First-principles data

LDA run on K2CdSn (space group Cmcm), Bi substituting for Sn, 1 in 8 finished: calculated occupied-unoccupied gap = 0.000 eV
r2SCAN run on (010) BaMgO2 surface (space group #62), film thickness 8.7 Å finished: ionisation energy = 3.80 eV